TaSe3 [P21/m, No. 11], Pt-on-Ta substitution (site 2 of 2), 1 in 8 | r2SCAN+rVV10 | a-axis lattice constant 9.889 Å | b-axis lattice constant 3.497 Å | c-axis length 10.54 Å | change in average atomic volume 0.331 %
Ti3RhZn2 [P4mm, No. 99] | DFT-r2SCAN | a-axis lattice constant 3.140 Å | c-axis length 9.251 Å
TaMnPt2 [P4/mmm] | DFT-r2SCAN | a-axis lattice constant 3.895 Å | c-axis length 3.970 Å
TaW4Ge2Si8 [I4/mmm, No. 139], Ga-on-Ge substitution, 25% Ga | DFT-r2SCAN | a-axis lattice constant 3.234 Å | c-axis length 39.95 Å | mean dopant–neighbour distance over the 10 closest atoms 2.718 Å | change in average atomic volume 0.021 %